{"compound": "RuCu3O6", "space_group": "R-3", "method": "DFT (r2SCAN)", "density of states within about 0.4 eV of the Fermi energy [states/eV per atom]": 0.387, "spin polarization near E_F [%]": -21.82, "largest single-site spin moment (m_max) [μB]": 1.344}
{"compound": "IrRh3", "space_group": "I4/mmm", "system": "Au substituting for Rh (site 1 of 2), 1 in 24", "method": "vdW-DF-cx", "density of states within about 0.4 eV of the Fermi energy [states/eV per atom]": 1.220}
{"compound": "Ti3AgCu4", "space_group": "Pmm2", "system": "neutral antisite Cu on the Ag sublattice, 32-atom cell", "method": "r²SCAN+SOC", "density of states within about 0.4 eV of the Fermi energy [states/eV per atom]": 0.762}
{"compound": "PtSTe", "space_group": "C2/m", "method": "rev-vdW-DF2", "density of states within about 0.4 eV of the Fermi energy [states/eV per atom]": 0.291}
{"compound": "TaMo3Se7Te", "space_group": "P3m1", "method": "DFT (r2SCAN)", "density of states within about 0.4 eV of the Fermi energy [states/eV per atom]": 0.224}
{"compound": "IrRhCo2", "space_group": "I-4m2", "system": "Fe at the Rh position, 1 in 9", "method": "DFT (PBEsol)", "remark": "doubtful", "density of states within about 0.4 eV of the Fermi energy [states/eV per atom]": 1.389, "spin polarization near E_F [%]": -11.90, "net spin magnetic moment per cell [μB]": 16.67, "largest single-site spin moment (m_max) [μB]": 1.968}
{"compound": "Hf3Zr2C3N2", "space_group": "Cm", "system": "S at the C position (site 1 of 3), 1 in 9", "method": "DFT (PBEsol)", "density of states within about 0.4 eV of the Fermi energy [states/eV per atom]": 0.214}
{"compound": "cubic chromium(III) nitride", "system": "Al at the Cr position, 12.5% Al", "method": "hybrid DFT (HSE06)", "remark": "not the ground state", "density of states within about 0.4 eV of the Fermi energy [states/eV per atom]": 0.017, "net spin magnetic moment per cell [μB]": 21, "largest single-site spin moment (m_max) [μB]": 2.702}
{"compound": "TaPt6Al", "space_group": "P4/mmm", "system": "neutral Al vacancy, 32-atom cell", "method": "DFT (r2SCAN)", "density of states within about 0.4 eV of the Fermi energy [states/eV per atom]": 0.416}
{"compound": "AgAl5", "space_group": "P3m1", "system": "Ge substituting for Al (site 6 of 10), 1 in 40", "method": "vdW-DF2", "density of states within about 0.4 eV of the Fermi energy [states/eV per atom]": 0.373}
{"compound": "SnTiNb2S8", "system": "free-standing 2D crystal", "method": "TM", "density of states within about 0.4 eV of the Fermi energy [states/eV per atom]": 0.380}
{"compound": "FeCo4Ni3B4", "space_group": "Amm2", "system": "Ga substituting for Ni (next to 4 B, 6 Co, 1 Fe and 4 Ni), 1 in 9", "method": "DFT (r2SCAN)", "density of states within about 0.4 eV of the Fermi energy [states/eV per atom]": 0.581, "spin polarization near E_F [%]": -47.77, "net spin magnetic moment per cell [μB]": 23.18, "largest single-site spin moment (m_max) [μB]": 2.715}